First-principles data

Crystal; Case; Method; Remark; Size of the quadrupole coupling C_Q of ²H (mean over 24 sites) [MHz]; Size of the quadrupole coupling C_Q of ²H (lowest of 24 sites) [MHz]; Size of the quadrupole coupling C_Q of ²H (highest of 24 sites) [MHz]; Scatter (1σ) of the size of the quadrupole coupling C_Q of ²H (over 24 sites) [MHz]; Size of the quadrupole coupling C_Q of ²H (mean over the 5 sites where it's bonded to 1 Ga) [MHz]; Size of the quadrupole coupling C_Q of ²H (mean over the 6 sites where it's bonded to 1 Ga and 1 Zn) [MHz]
amorphous InGaZnO4 of low density (4.75 g/cm³); "H on metal at an O vacancy holding one H (charge -1; with two electrons trapped on metals)"; HSE06 on r2SCAN geometries; "such values missed their lab check, which had only other elements; a learned potential made the glass; some sites may ionize in a larger cell; some sites aren't minima in HSE06; some sites include a lasting rearrangement of the glass; most sites are probably less stable than at charge +1"; 0.072; 0.047; 0.101; 0.013; 0.075; 0.078